{"formula": "breakdown of Al(CH₃)₂F already adsorbed on Al/Ir-terminated IrAl(110) into Al(CH₃)F* and CH₃*", "xc": "rev-vdW-DF2", "remark": "this method missed its lab check", "activation barrier from the adsorbed reactant [eV]": 0.23, "energy of the transition state relative to the gas-phase reactant [eV]": -1.82}
{"formula": "the reaction CHCC* → CCC* + H* on Ru(10-15)", "xc": "RPBE//rev-vdW-DF2", "activation barrier from the adsorbed reactant [eV]": 1.33}
{"formula": "reaction MoH(EtCp)* → Mo(EtCp)* + H* on Mo(110)", "xc": "rev-vdW-DF2", "remark": "this method missed its lab check", "activation barrier from the adsorbed reactant [eV]": 0.54}
{"formula": "Rh(PF₃)₂* → Rh(PF₃)* + PF₃* on Rh(211)", "xc": "optB88-vdW//rev-vdW-DF2", "remark": "the same calculation in rev-vdW-DF2 missed its lab check; the saddle is mainly another motion than the bond's breaking", "activation barrier from the adsorbed reactant [eV]": 0.11}